Calculated properties

SeS3 in P3121 / PBE0 (remark: doubtful: it includes the strain energy of another functional's geometry) / mixing energy relative to Se and S in the P3121 structure 30.87 meV per atom
SeS (selenium monosulfide) in #3 / PBE+D3(BJ) (remark: doubtful: the cell and its end members may not have kept one structure) / mixing energy relative to Se and S in the P3121 structure 42.69 meV per atom
SeS11 in C2 / r2SCAN+rVV10 (remark: doubtful: it includes the strain energy of another functional's geometry) / mixing energy relative to Se and S in the P3121 structure 9.582 meV per atom